Computed values

Crystal  Space group  Case  Functional  Remark  Result  experiment
geikielite (MgTiO3)  R-3  Hf substituting for Mg, 1 in 8  r²SCAN  -  calculated largest energy gap near the Fermi level 3.662 eV; calculated HOMO-LUMO energy gap ΔE_HL 0.077 eV  undoped MgTiO3 (geikielite, R-3): band gap = 3.7 eV
A15 CoV₃  -  Hf incorporated on the vanadium sublattice, 1 in 24  HSE  -  density of electronic states g(E) within roughly 0.4 eV on either side of the Fermi level 0.489 states/eV per atom  -
IrTaZn₂  F-43m  (110) slab, 6.5 Å film  HSE  -  calculated bandgap energy 0.0 eV  -
Ge₂LaMn₆Sn₄  P6/mmm  -  GGA-PBEsol  -  c13 55.02 GPa; c33 296.4 GPa; c44 69.52 GPa; max. atomic spin moment m_s 2.192 μ_B; Hill-averaged Poisson ratio 0.235; longitudinal wave velocity of the polycrystalline aggregate 5.333 km s⁻¹  -
As₃In₄Na₄P  P1  -  HSE  -  crystal density 4.194 g/cm³; mean NN distance 2.765 Å; lattice parameter a 5.597 Å; b 8.165 Å; c-axis lattice parameter 8.499 Å; mean nearest-neighbour (NN) distance of phosphorus for a coordination number of 7 2.878 Å  -
Cu₄SnZn  F-43m  Ga incorporated on the Sn sublattice, 1 in 4  r²SCAN  -  density of electronic states g(E) within roughly 0.4 eV on either side of the Fermi level 0.310 states/eV per atom  -
Cd₂HgTe₃  Cc  -  PET-OMAD-S (machine-learned potential)  -  atomic volume 34 A^3/atom  -
Ti5Co4Pd  P4/mmm  Zn substituting for Co (13-fold site), 1 in 16  GGA-PBEsol  doubtful  net spin magnetic moment per cell 9.702 μ_B  -
Co₃O₆Rb  C2/m  (010) slab, 4.2 Å film  r²SCAN  -  E_vac − E_CBM 5.3 eV  -
AgCuAl2Te4  I-4  -  r²SCAN  -  lattice parameter a 6.191 Å; c-axis lattice parameter 12.11 Å  -
Mo₆Nb₅Ta  C2/m  Hf incorporated on the Nb sublattice (site 3 of 3), 1 in 10  r²SCAN  -  substitution energy 0.4 eV  -
BaO₈Si₂U  Cmcm  neutral O-site vacancy (site 3 of 5), 24-atom cell, from the pure elements  HSE  doubtful: it includes the strain energy of another functional's geometry  formation energy 3.5 eV  -